Within hybrid DFT (HSE06), Ir on Zr's site in monoclinic ZrO2 [P21/c] (with the pure elements as reservoirs) (remark: a hybrid suits this metal reservoir poorly; not checked against measurements) is found to have a ΔEf(q = -1) with the Fermi energy at the VBM of 12.71 eV and a ΔEf(q = -3) with the Fermi energy at the VBM of 21.15 eV.